With PBEsol, we obtain for CaS2 in C2/c a harmonic mean of the directional hole effective masses of 0.979 m_e. Calculations on BaScAuTe3 in Cmcm (under biaxial strain of -0.8% in the (001) plane) with HSE06 yield a computed E_g^dir of 1.136 eV, an elastic strain energy of 1.156 meV per atom and a mean in-plane stress (negative in compression) of -0.775 GPa. Calculations on ordered ZrS0.5Se0.5Te in Pmm2 with r2SCAN yield a computed bandgap of 0.00 eV. Calculations on In4Al3P6As in R3m with PBEsol yield a computed E_g^dir of 1.066 eV. Calculations on Ga6N2P3As in P3m1 with r2SCAN yield a C33 of 229.9 GPa, a C44 of 49.01 GPa, a ν_H of 0.263, a calculated Vickers hardness (empirical relation) of 8.466 GPa, a longitudinal acoustic velocity (polycrystalline average) of 6.004 km/s and a polycrystalline transverse sound velocity of 3.406 km/s. Calculations on NaKSe in Cmme with HSE06 yield a computed bandgap of 1.97 eV. Calculations on Ti3InN in Pm-3m (-1.2% biaxial strain in the (111) plane) with PBEsol yield a V/N of 14.2 Å^3/atom. With rVV10, we obtain for C5FeSe5 in C2/c a m_e* of 2.78 m_e. With PBEsol, we obtain for HfTiCSi in Pm (under biaxial strain of +3% in the (100) plane) a density of states N(E) averaged over approximately E_F ± 0.2 eV of 0.405 states/eV per atom, an elastic strain energy of 23.44 meV per atom and a mean in-plane stress (negative in compression) of 8.586 GPa. Calculations on Ba3SiS4O in R3m (at 2 gigapascals) with PET-OMAD-S (machine-learned potential) yield a V/N of 26.0 Å^3/atom. Calculations on 4H-SnS2 in P6_3mc (+2% [11-20] uniaxial strain, lateral dimensions fixed) with LDA yield an optical transition energy (median) of 5.019 eV. Calculations on KCN in R3m (at 20 gigapascals) with TPSS yield a computed E_g^dir of 5.509 eV. With TPSS, we obtain for Rh a computed bandgap of 0.00 eV. Measurements on it find a band gap of 0 eV (a metal, no gap). With r2SCAN, we obtain for wurtzite BeO in P6_3mc a harmonic mean of the directional hole effective masses of 0.995 m_e. With r2SCAN+D3(BJ), we obtain for C10H7Sb3 in P-1 (at 1.5 gigapascals) a lowest zone-centre optic mode frequency (negative when imaginary) of 27.45 1/cm. With rVV10, we obtain for C7H8N4Te in P2_1 (remark: doubtful: the cell isn't fully relaxed) a harmonic mean of the directional hole effective masses of 4.655 m_e.